Relaxed structures from a DFT study of AlCl3 adsorbed on Al-terminated RuAl(100) precovered with 2.5 (EtCp) per nm²

They can include metastable forms and reference structures, such as a clean host or a free molecule. Learned potentials proposed many of the starting structures, and made any amorphous part.

A slab (Al73C28Cl3H36Ru54), relaxed in rev-vdW-DF2 with the first 72 atoms held:
194
Lattice="12.6974 0 0 0 12.6974 0 0 0 30" pbc="T T F"
Al 0 0 6
Al 4.232 0 6
Al 8.465 0 6
Al 2.116 2.116 6
Al 6.349 2.116 6
Al 10.581 2.116 6
Al 0 4.232 6
Al 4.232 4.232 6
Al 8.465 4.232 6
Al 2.116 6.349 6
Al 6.349 6.349 6
Al 10.581 6.349 6
Al 0 8.465 6
Al 4.232 8.465 6
Al 8.465 8.465 6
Al 2.116 10.581 6
Al 6.349 10.581 6
Al 10.581 10.581 6
Ru 2.116 0 7.496
Ru 6.349 0 7.496
Ru 10.581 0 7.496
Ru 0 2.116 7.496
Ru 4.232 2.116 7.496
Ru 8.465 2.116 7.496
Ru 2.116 4.232 7.496
Ru 6.349 4.232 7.496
Ru 10.581 4.232 7.496
Ru 0 6.349 7.496
Ru 4.232 6.349 7.496
Ru 8.465 6.349 7.496
Ru 2.116 8.465 7.496
Ru 6.349 8.465 7.496
Ru 10.581 8.465 7.496
Ru 0 10.581 7.496
Ru 4.232 10.581 7.496
Ru 8.465 10.581 7.496
Al 0 0 8.993
Al 4.232 0 8.993
Al 8.465 0 8.993
Al 2.116 2.116 8.993
Al 6.349 2.116 8.993
Al 10.581 2.116 8.993
Al 0 4.232 8.993
Al 4.232 4.232 8.993
Al 8.465 4.232 8.993
Al 2.116 6.349 8.993
Al 6.349 6.349 8.993
Al 10.581 6.349 8.993
Al 0 8.465 8.993
Al 4.232 8.465 8.993
Al 8.465 8.465 8.993
Al 2.116 10.581 8.993
Al 6.349 10.581 8.993
Al 10.581 10.581 8.993
Ru 2.116 0 10.489
Ru 6.349 0 10.489
Ru 10.581 0 10.489
Ru 0 2.116 10.489
Ru 4.232 2.116 10.489
Ru 8.465 2.116 10.489
Ru 2.116 4.232 10.489
Ru 6.349 4.232 10.489
Ru 10.581 4.232 10.489
Ru 0 6.349 10.489
Ru 4.232 6.349 10.489
Ru 8.465 6.349 10.489
Ru 2.116 8.465 10.489
Ru 6.349 8.465 10.489
Ru 10.581 8.465 10.489
Ru 0 10.581 10.489
Ru 4.232 10.581 10.489
Ru 8.465 10.581 10.489
Al 4.231 0.012 11.964
Al 2.139 2.123 11.971
Al 6.332 2.12 11.975
Al 10.568 2.115 11.963
Al 4.231 4.218 11.967
Al 8.463 4.228 11.962
Al 0.001 4.252 11.962
Al 2.101 6.344 11.973
Al 6.353 6.347 11.96
Al 10.597 6.341 11.965
Al 0.008 8.461 11.966
Al 4.242 8.468 11.958
Al 8.451 8.473 11.966
Al 2.112 10.578 11.959
Al 6.353 10.573 11.961
Al 10.58 10.595 11.962
Al 8.48 12.69 11.976
Al 12.685 12.687 11.962
Ru 2.105 0.016 13.507
Ru 6.367 0.014 13.49
Ru 0.014 2.112 13.45
Ru 8.451 2.095 13.521
Ru 2.115 4.229 13.53
Ru 6.337 4.193 13.547
Ru 10.588 4.265 13.539
Ru 4.225 6.349 13.48
Ru 8.473 6.367 13.503
Ru 2.11 8.45 13.527
Ru 10.568 8.458 13.459
Ru 4.24 10.57 13.519
Ru 8.465 10.577 13.533
Ru 12.691 10.61 13.543
Ru 4.21 2.128 13.598
Ru 0.015 6.338 13.591
Ru 6.384 8.475 13.576
Ru 10.568 12.684 13.571
Al 10.612 2.126 14.736
Al 8.463 4.239 14.735
Al 6.344 6.331 14.739
Al 2.119 10.588 14.747
Al 4.238 12.687 14.749
Al 0.009 4.177 14.807
Al 4.214 4.275 14.822
Al 4.239 8.436 14.767
Al 12.658 8.478 14.766
Al 10.568 10.53 14.802
Al 6.36 10.627 14.796
Al 0 0.069 14.861
Al 2.052 2.119 14.936
Al 6.336 2.051 14.918
Al 2.164 6.331 14.898
Al 10.572 6.416 14.876
Al 8.531 8.465 14.944
Al 8.442 12.678 14.936
H 3.791 0.091 17.098
C 1.611 1.918 17.116
C 8.941 8.216 17.123
C 8.18 0.109 17.185
C 0.808 0.715 17.231
C 7.758 1.473 17.209
H 8.414 2.337 17.154
C 9.799 7.049 17.227
C 6.356 1.512 17.34
H 10.179 3.392 17.342
H 6.439 4.744 17.259
H 9.44 6.02 17.293
C 2.47 6.133 17.277
C 2.982 7.439 17.332
H 2.402 8.355 17.264
H 1.21 12.4 17.279
H 2.668 1.934 17.395
C 0.722 3.001 17.445
H 1.409 5.898 17.365
H 7.88 8.184 17.398
C 9.774 9.342 17.447
H 12.52 10.495 17.355
H 9.202 12.5 17.416
C 12.189 1.092 17.536
H 5.772 2.411 17.544
C 3.558 5.217 17.529
H 5.12 8.142 17.465
C 7 12.015 17.472
C 5.898 0.16 17.556
H 1.03 4.03 17.613
C 11.093 7.493 17.551
H 9.404 10.358 17.587
H 11.365 0.4 17.715
C 12.129 2.516 17.671
H 3.441 4.145 17.694
C 4.729 5.943 17.736
H 11.96 6.855 17.731
C 4.381 7.353 17.663
C 11.091 8.913 17.678
H 6.988 10.94 17.67
C 4.498 12.47 17.904
H 4.41 11.375 17.961
C 10.958 3.338 18.13
C 6.086 5.394 18.085
C 12.244 9.762 18.138
H 6.807 6.224 18.159
H 11.297 4.38 18.266
H 0.434 9.125 18.284
C 4.025 0.398 19.224
H 4.111 1.495 19.206
H 9.933 1.808 19.316
H 11.07 11.165 19.342
H 2.978 0.139 19.434
C 10.335 2.826 19.433
H 5.353 3.796 19.396
C 6.109 4.594 19.398
C 11.946 10.506 19.447
H 7.095 4.127 19.544
Al 4.133 7.961 19.731
Cl 2.985 9.779 19.677
H 9.508 3.476 19.754
H 0.107 11.122 19.75
H 4.643 0.025 20.053
H 11.084 2.803 20.237
Cl 6.182 8.355 20.231
H 5.902 5.244 20.258
H 11.732 9.794 20.257
Cl 3.16 6.436 20.842

A slab (Al72C28H36Ru54), relaxed in rev-vdW-DF2 with the first 72 atoms held:
190
Lattice="12.6974 0 0 0 12.6974 0 0 0 30" pbc="T T F"
Al 0 0 6
Al 4.233 0 6
Al 8.465 0 6
Al 2.116 2.116 6
Al 6.349 2.116 6
Al 10.581 2.116 6
Al 0 4.233 6
Al 4.233 4.233 6
Al 8.465 4.233 6
Al 2.116 6.349 6
Al 6.349 6.349 6
Al 10.581 6.349 6
Al 0 8.465 6
Al 4.233 8.465 6
Al 8.465 8.465 6
Al 2.116 10.581 6
Al 6.349 10.581 6
Al 10.581 10.581 6
Ru 2.116 0 7.496
Ru 6.349 0 7.496
Ru 10.581 0 7.496
Ru 0 2.116 7.496
Ru 4.233 2.116 7.496
Ru 8.465 2.116 7.496
Ru 2.116 4.233 7.496
Ru 6.349 4.233 7.496
Ru 10.581 4.233 7.496
Ru 0 6.349 7.496
Ru 4.233 6.349 7.496
Ru 8.465 6.349 7.496
Ru 2.116 8.465 7.496
Ru 6.349 8.465 7.496
Ru 10.581 8.465 7.496
Ru 0 10.581 7.496
Ru 4.233 10.581 7.496
Ru 8.465 10.581 7.496
Al 0 0 8.993
Al 4.233 0 8.993
Al 8.465 0 8.993
Al 2.116 2.116 8.993
Al 6.349 2.116 8.993
Al 10.581 2.116 8.993
Al 0 4.233 8.993
Al 4.233 4.233 8.993
Al 8.465 4.233 8.993
Al 2.116 6.349 8.993
Al 6.349 6.349 8.993
Al 10.581 6.349 8.993
Al 0 8.465 8.993
Al 4.233 8.465 8.993
Al 8.465 8.465 8.993
Al 2.116 10.581 8.993
Al 6.349 10.581 8.993
Al 10.581 10.581 8.993
Ru 2.116 0 10.489
Ru 6.349 0 10.489
Ru 10.581 0 10.489
Ru 0 2.116 10.489
Ru 4.233 2.116 10.489
Ru 8.465 2.116 10.489
Ru 2.116 4.233 10.489
Ru 6.349 4.233 10.489
Ru 10.581 4.233 10.489
Ru 0 6.349 10.489
Ru 4.233 6.349 10.489
Ru 8.465 6.349 10.489
Ru 2.116 8.465 10.489
Ru 6.349 8.465 10.489
Ru 10.581 8.465 10.489
Ru 0 10.581 10.489
Ru 4.233 10.581 10.489
Ru 8.465 10.581 10.489
Al 4.245 0.011 11.974
Al 12.694 0.005 11.953
Al 2.117 2.122 11.967
Al 6.335 2.114 11.976
Al 10.586 2.115 11.957
Al 0.001 4.228 11.954
Al 4.247 4.221 11.975
Al 8.454 4.241 11.973
Al 6.351 6.331 11.964
Al 2.121 6.364 11.973
Al 10.579 6.353 11.959
Al 0.004 8.468 11.962
Al 4.219 8.468 11.957
Al 8.484 8.453 11.965
Al 2.12 10.564 11.97
Al 6.35 10.602 11.961
Al 10.579 10.585 11.96
Al 8.452 12.686 11.968
Ru 6.378 8.475 13.448
Ru 10.582 0.019 13.534
Ru 8.468 2.131 13.472
Ru 12.67 2.12 13.548
Ru 10.58 4.224 13.504
Ru 2.119 4.256 13.508
Ru 4.218 6.345 13.515
Ru 8.465 6.319 13.547
Ru 0.027 6.35 13.503
Ru 10.557 8.467 13.539
Ru 0.014 10.586 13.513
Ru 4.236 10.599 13.515
Ru 8.456 10.564 13.532
Ru 2.133 12.683 13.487
Ru 4.236 2.105 13.565
Ru 6.355 4.246 13.586
Ru 2.122 8.469 13.581
Ru 6.313 12.666 13.589
Al 10.6 6.333 14.74
Al 4.28 8.469 14.727
Al 10.586 10.594 14.748
Al 0.032 0.001 14.757
Al 8.453 0.024 14.753
Al 2.101 2.112 14.759
Al 6.386 2.104 14.785
Al 0.023 4.24 14.773
Al 4.196 4.239 14.821
Al 6.338 6.409 14.788
Al 12.679 8.467 14.755
Al 10.518 2.138 14.877
Al 8.488 4.182 14.942
Al 8.431 8.428 14.905
Al 6.352 10.515 14.865
Al 2.126 10.611 14.882
Al 2.114 6.34 14.972
Al 4.17 12.691 14.958
H 11.693 6.021 16.955
C 10.016 2.887 17.184
H 11.056 3.216 17.212
C 8.868 3.781 17.198
H 6.032 4.239 17.235
C 2.132 6.338 17.188
C 8.128 8.126 17.231
H 3.946 10.24 17.174
C 3.317 11.121 17.233
C 3.775 12.482 17.194
H 4.329 5.851 17.282
H 2.171 7.425 17.305
C 6.846 7.473 17.331
H 9.928 10.229 17.251
H 8.7 11.51 17.302
H 4.8 0.082 17.438
H 8.957 4.849 17.423
C 3.301 5.506 17.372
H 6.695 6.394 17.413
H 9.093 7.634 17.374
C 7.913 9.521 17.411
C 1.924 11.12 17.411
C 2.616 0.595 17.482
C 9.553 1.591 17.482
C 5.871 8.462 17.486
C 6.512 9.74 17.47
H 10.171 0.699 17.559
H 12.587 1.206 17.552
H 2.62 1.677 17.601
C 7.736 2.989 17.588
C 0.995 5.548 17.625
H 12.635 8.208 17.647
H 4.803 8.28 17.628
H 1.301 10.236 17.56
H 12.066 12.208 17.563
C 1.494 12.48 17.597
C 8.151 1.652 17.687
C 8.97 10.527 17.729
H 6.049 10.691 17.739
C 2.881 4.238 17.766
H 7.502 0.812 17.944
C 1.461 4.26 17.907
C 12.308 6.061 17.887
C 0.111 0.215 17.987
H 5.661 2.678 17.976
H 3.537 3.399 17.985
C 6.389 3.509 17.985
H 0.844 3.431 18.258
C 12.259 7.499 18.408
H 11.803 5.383 18.596
H 11.228 7.799 18.65
C 9.197 10.669 19.242
H 0.181 7.62 19.309
C 6.4 4.16 19.377
H 7.103 5.005 19.412
C 12.621 0.283 19.511
H 9.987 11.405 19.453
H 5.4 4.536 19.64
H 9.494 9.707 19.684
H 8.276 10.999 19.743
H 11.607 0.622 19.772
H 0.645 0.987 19.952
H 0.094 11.996 19.971
H 6.712 3.433 20.141
